Computed values

the reaction CF3C(O)O* → CF3CO* + O* on Ir(211) / r²SCAN+rVV10//rev-vdW-DF2 (remark: the same calculation in rev-vdW-DF2 missed its lab check) / activation barrier from the adsorbed reactant: 1.21 eV
CH2OH* → HCHO* + H* on the Si/Ti-terminated C54-TiSi2(131) surface (lattice parameters a < b < c) / r²SCAN+rVV10//rev-vdW-DF2 (remark: the same calculation in rev-vdW-DF2 missed its lab check) / activation barrier from the adsorbed reactant: 0.55 eV
dissociation of adsorbed CH3CCHCCH2 into adsorbed CH3CCHCCH and H on the Al/Ir-terminated IrAl(110) surface / optB88-vdW//rev-vdW-DF2 (remark: the same calculation in rev-vdW-DF2 missed its lab check) / activation barrier from the adsorbed reactant: 0.51 eV
CH2C* dissociation into CH2* and C* on the Al-terminated RuAl(100) surface / optB88-vdW//rev-vdW-DF2 (remark: the same calculation in rev-vdW-DF2 missed its lab check) / activation barrier from the adsorbed reactant: 1.62 eV
the reaction CH3CHCH2* → CH3CCH2* + H* on Mo(110) / rev-vdW-DF2 (remark: this method missed its lab check) / activation barrier from the adsorbed reactant: 0.41 eV / energy of the transition state relative to the gas-phase reactant: -1.32 eV
elementary step CH3NC(CH3)(O)NCH3* + * → CH3NC(CH3)O* + CH3N* on Ni(111) / RPBE//rev-vdW-DF2 / activation barrier from the adsorbed reactant: 0.26 eV
dissociation of adsorbed Al(CH3)ClF into adsorbed Al(CH3)Cl and F on the Al/Rh-terminated RhAl(110) surface / rev-vdW-DF2 (remark: this method missed its lab check) / activation barrier from the adsorbed reactant: 0.77 eV / energy of the transition state relative to the gas-phase reactant: -1.13 eV
*SiH2I → *SiHI + *H on Mo3Si(110) (Si-terminated) / r²SCAN+rVV10//rev-vdW-DF2 (remark: the same calculation in rev-vdW-DF2 missed its lab check) / activation barrier from the adsorbed reactant: 0.15 eV
SiF2N(CH3)2* → SiFN(CH3)2* + F* on the Si-terminated tetragonal WSi2(112) surface / RPBE//rev-vdW-DF2 / activation barrier from the adsorbed reactant: 0.63 eV
reaction Ta((CH3)3CN)(N(CH3)2)3* → Ta(CH3C(CH2)(CH3)N)(N(CH3)2)3* + H* on Si-terminated TaSi2(10-12) / r²SCAN+rVV10//rev-vdW-DF2 (remark: the same calculation in rev-vdW-DF2 missed its lab check) / activation barrier from the adsorbed reactant: 1.43 eV / energy of the transition state relative to the gas-phase reactant: -1.15 eV
elementary step SiHN(C(CH3)(NCH3))(CH3)* → SiH* + Me-amd* on the (111) surface of copper, Me-amd: N,N'-dimethylacetamidinate / RPBE//rev-vdW-DF2 / activation barrier from the adsorbed reactant: 0.61 eV
the reaction SiF* → F* + Si* on Si-terminated IrSi(011) (axes b < a < c) / r²SCAN+rVV10//rev-vdW-DF2 (remark: the same calculation in rev-vdW-DF2 missed its lab check) / activation barrier from the adsorbed reactant: 0.75 eV
the reaction CH2C(CH)C(CH2)O* → CH2C(C)C(CH2)O* + H* on Ru(10-11) / rev-vdW-DF2 (remark: this method missed its lab check) / activation barrier from the adsorbed reactant: 0.52 eV
Si3H8(ads) → SiH3SiHSiH3(ads) + H(ads) on hexagonal MoSi2(10-11) (Si termination) / rev-vdW-DF2 (remark: this method missed its lab check; the saddle is mainly another motion than the bond's breaking) / activation barrier from the adsorbed reactant: 0.19 eV / energy of the transition state relative to the gas-phase reactant: -0.33 eV
the reaction cyclo[CH(SiCl2)CHCHCHCH]* → (Cp)* + SiCl2* on Si-terminated PtSi(011) (axes b < a < c) / optB88-vdW//rev-vdW-DF2 (remark: the same calculation in rev-vdW-DF2 missed its lab check) / activation barrier from the adsorbed reactant: 1.47 eV
the reaction SiCl3F* → SiCl2F* + Cl* on Ru/Si-terminated CsCl-type RuSi(110) / optB88-vdW//rev-vdW-DF2 (remark: the same calculation in rev-vdW-DF2 missed its lab check; DFT didn't follow the whole path) / activation barrier from the adsorbed reactant: 0.70 eV / energy of the transition state relative to the gas-phase reactant: 0.20 eV
TaNF3(a) → TaF3(a) + N(a) step on an ε-TaN(10-11) slab terminated by N / optB88-vdW//rev-vdW-DF2 (remark: the same calculation in rev-vdW-DF2 missed its lab check) / activation barrier from the adsorbed reactant: 3.98 eV
*CH2C(CH)O → *CH2CCH + *O on NiSi2(111) (Si-terminated) / RPBE//rev-vdW-DF2 / activation barrier from the adsorbed reactant: 1.10 eV
RhCl(CO)2(a) → Rh(CO)2(a) + Cl(a) on the Rh(111) surface with a preadsorbed boron density of 23.8 atoms/nm², cell cross-section 1.01 nm^2 / rev-vdW-DF2 (remark: this method missed its lab check on clean surfaces' barriers; the surface itself rearranges; an adsorbed state may be short-lived; it may split as it lands; the layer has a lower arrangement that the search missed; the barrier may be too high, as the path starts above the reactants' lowest state; the saddle has no imaginary mode on a rigid slab; the layer rearranges into a lower form than its reference) / activation barrier from the adsorbed reactant: 0.41 eV
reaction Al(CH3CH(CH2)CH3)(dmap)* → Al(dmap)* + CH3CH(CH2)CH3* on Al/Ni-terminated NiAl(110), dmap: 1-dimethylamino-2-propoxide / r²SCAN+rVV10//rev-vdW-DF2 (remark: the same calculation in rev-vdW-DF2 missed its lab check) / activation barrier from the adsorbed reactant: 1.08 eV
transfer of one chlorine atom from adsorbed MoNCl4 to the Mo/N-terminated β-Mo2N(001) surface to leave adsorbed MoNCl3 / r²SCAN+rVV10//rev-vdW-DF2 (remark: the same calculation in rev-vdW-DF2 missed its lab check) / activation barrier from the adsorbed reactant: 0.73 eV
dissociation of adsorbed Ti(NH2)Cl2 into adsorbed Ti(NH)Cl2 and H on the N/Ti-terminated TiN(100) surface / rev-vdW-DF2 (remark: this method missed its lab check) / activation barrier from the adsorbed reactant: 0.96 eV
reaction Sc(Cp)* → Sc(cyclo[CCHCHCHCH])* + H* on Al/Sc-terminated Al3Sc(111) / r²SCAN+rVV10//rev-vdW-DF2 (remark: the same calculation in rev-vdW-DF2 missed its lab check) / activation barrier from the adsorbed reactant: 1.26 eV
the reaction CCHCHC* → 2 CHC* on Si-terminated NbSi2(10-12) / rev-vdW-DF2 (remark: this method missed its lab check) / activation barrier from the adsorbed reactant: 1.58 eV
elementary step Al(C2H5)3* → Al(C2H5)2* + C2H5* over the Al termination of Al3Ti(110) in the presence of preadsorbed iodine (6.4 atoms/nm²), cell cross-section 1.4 nm^2 / optB88-vdW//rev-vdW-DF2 (remark: the same calculation in rev-vdW-DF2 missed its lab check on clean surfaces' barriers; the barrier may be too high, as the path starts above the reactants' lowest state) / activation barrier from the adsorbed reactant: 2.14 eV / energy of the transition state relative to the gas-phase reactant: 1.21 eV